Simulation summary

lanthanum nickel aluminum germanide La2NiAl4Ge2 [I4/mmm, No. 139], (100) surface, 6.3 Å film by LDA -> DOS within ~0.2 eV of EF 0.468 states/eV per atom
tantalum niobium tungsten carbide TaNb3W2C3 [P3m1, No. 156], neutral tungsten vacancy (site 2 of 2), 36-atom cell, from the pure elements by HSE06 (remark: doubtful: it includes the strain energy of another functional's geometry) -> E_f 3.91 eV
rutile MoO2 [P42/mnm], (110) surface, 6.5 Å film by PBEsol+DMFT -> maximum dynamically screened moment of a d shell in the paramagnetic state 2.135 μ_B, max. instantaneous d moment 2.499 μ_B
InGa2B2Sb5 [Cm, No. 8], neutral copper interstitial, 30-atom cell, from the pure elements by N12 (remark: doubtful: it includes the strain energy of another functional's geometry) -> E_f 1.08 eV
barium titanium oxide Ba3Ti4O9 [R-3m, No. 166], cesium at the barium position (12-fold site), 1 in 6 by r2SCAN -> unit cell dimension a 5.670 Å, unit-cell parameter c 22.96 Å, ⟨d⟩ from the doped site to its 12 NNs 2.985 Å, relative change in volume per atom 0.826 %
Na5HCl4 [I4/mmm], (100) surface, 5.9 Å film by HSE06 -> theoretical energy band gap 3.75 eV
Ni6Zn2Ge [P-62m] by r2SCAN -> unit cell dimension a 6.774 Å, unit-cell parameter c 2.571 Å
ordered CuIn0.5Al0.5Te2(100) slab [I-42m, No. 121], 6.1 Å film by WC -> ionization potential (IP) 4.55 eV